[HSE06] GaAl4As2Sb3 in R3m, P substituting for Sb (next to 3 Al and 1 Ga), 1 in 12: calculated widest gap near the Fermi level = 1.057 eV, calculated gap between filled and empty levels = 1.057 eV
[TM] O2 Si1 in Cmc2₁, H on the O site (H_O) (site 2 of 5), site fraction 1/16 (remark: doubtful: it includes the strain energy of another functional's geometry): substitution energy = 6.65 eV
[PBEsol] SnGeTe2 in Pm, neutral Te vacancy (site 4 of 4), 32-atom cell: mean outward shift of the defect site's first shell of neighbours = -0.613 Å, largest shift of a host atom = 3.316 Å
[HISS] Ag1 Cu7 in Cmmm: density of states within about 0.4 eV of the Fermi level = 0.205 states/eV per atom
[HISS] (100) Al1 O3 V1 surface in P2₁/m, slab thickness = 9.8 Å (remark: not the ground state): net moment = 0.40 μB per atom
[WC] LaRhGeO in P4/nmm, (100) surface, 8.2 Å film (remark: doubtful: it includes the strain energy of another functional's geometry): surface energy = 1.44 J/m²
[PBEsol] Br1 Eu2 H3 in P-3m1, neutral He at an interstitial site (Heᵢ), supercell of 24 atoms: largest shift of a host atom = 0.180 Å
[HSE06] (110) Hf3 N1 Si1 surface in Cmcm, slab thickness = 6.4 Å: calculated band gap = 0.00 eV
[SevenNet-l3i5 (machine-learned potential)] Ba8 Fe1 Ga3 Se4 in Cm: shear modulus (Hill average) = 11.40 GPa, Young's modulus (Hill average) = 27.82 GPa, highest zone-centre vibration of the computed cell = 265.9 cm⁻¹, Poisson's ratio (Hill average) = 0.220, longitudinal speed of sound in a polycrystal = 2.681 km/s, transverse speed of sound in a polycrystal = 1.606 km/s
[PET-OMat-S (machine-learned potential)] Ir1 V3 in Fm-3m, neutral missing Ir atom (Va_Ir), supercell size: 32 atoms, chemical potential limit: V-rich: defect formation energy = 2.71 eV
[r2SCAN] Pd3Se in Cmcm, (110) surface, 4.5 Å film: density of states within about 0.2 eV of the Fermi level = 0.886 states/eV per atom
[TM] Hf2O in Pnnm, (010) surface, 8.5 Å film: work function = 4.03 eV
[HISS+SOC] (110) Ba2 Bi2 S5 surface in C2/m, slab thickness = 9.7 Å: calculated band gap = 1.85 eV
[MACE-MPA-0 (machine-learned potential)] Pd1 Pt1 Se1 Te3 in P3m1 (remark: doubtful: it includes the strain energy of another functional's geometry): energy of formation = -0.37 eV per atom
[r2SCAN] ordered Ba₀.₅Sr₀.₅Ge in Pmc2₁, La on the Ba site (La_Ba), site fraction 1/8: lattice constant a = 4.223 Å, lattice constant b = 6.287 Å, lattice constant c = 9.133 Å, mean distance from the doped site to its 15 nearest neighbours = 3.726 Å, change in volume per atom = -1.487 %
[r2SCAN] Y1 Zn1 Zr1 in Cmcm, neutral Zr self-interstitial (Zrᵢ), supercell of 36 atoms: largest shift of a host atom = 3.220 Å